{"compound": "M'-gadolinium tantalate", "system": "chromium replacing tantalum (Cr_Ta), 1 in 4", "method": "DFT (PBEsol)", "lattice parameter a [angstrom]": 5.107, "lattice parameter b [angstrom]": 5.455, "c lattice constant [angstrom]": 5.296, "⟨d⟩ from the doped site to its 6 NNs [angstrom]": 1.927, "change in cell volume per atom [%]": -1.812}
{"compound": "TiCuSn4", "space_group": "P4/mcc", "method": "DFT (PBEsol)", "lattice parameter a [angstrom]": 6.807, "c lattice constant [angstrom]": 5.314, "crystal density [g/cm³]": 7.906, "mean nearest-neighbor separation [angstrom]": 2.795, "separation of the closest pair of atoms [angstrom]": 2.657}
{"compound": "W₂Ta₅CN₆", "space_group": "P3m1, #156", "system": "niobium replacing tantalum (Nb_Ta) (site 3 of 5), 20% Nb", "method": "DFT (r2SCAN)", "lattice parameter a [angstrom]": 2.940, "c lattice constant [angstrom]": 20.03, "⟨d⟩ from the doped site to its 6 NNs [angstrom]": 2.251, "change in cell volume per atom [%]": 0.090}
{"compound": "Ag₂MgSiTe₄", "space_group": "I4̄2m, #121", "system": "zinc replacing silver (Zn_Ag), 1 in 8", "method": "DFT (r2SCAN)", "lattice parameter a [angstrom]": 6.339, "c lattice constant [angstrom]": 12.46, "⟨d⟩ from the doped site to its 4 NNs [angstrom]": 2.676, "change in cell volume per atom [%]": 0.020}
{"compound": "Sn₂Ge₂Si₃", "space_group": "Cm, #8", "system": "gallium replacing silicon (Ga_Si) (site 4 of 6), 1 in 18", "method": "DFT (r2SCAN)", "lattice parameter a [angstrom]": 7.147, "lattice parameter b [angstrom]": 4.125, "c lattice constant [angstrom]": 23.75, "⟨d⟩ from the doped site to its 4 NNs [angstrom]": 2.483, "change in cell volume per atom [%]": 0.148}
{"compound": "Fr₂GeAs₂", "space_group": "C2/c, #15", "method": "DFT (r2SCAN)", "lattice parameter a [angstrom]": 10.28, "lattice parameter b [angstrom]": 14.98, "c lattice constant [angstrom]": 6.674}
{"compound": "BiAgCa₂S₄", "space_group": "P2/m, #10", "method": "hybrid DFT (HSE06)", "lattice parameter a [angstrom]": 6.908, "lattice parameter b [angstrom]": 4.039, "c lattice constant [angstrom]": 6.971, "crystal density [g/cm³]": 4.753, "mean nearest-neighbor separation [angstrom]": 2.819, "mean Bi–neighbor distance (6 nearest neighbors) [angstrom]": 2.822}
{"compound": "AlPtMo₃Nb₃", "space_group": "R3, #146", "method": "DFT (r2SCAN)", "lattice parameter a [angstrom]": 7.185, "c lattice constant [angstrom]": 8.743}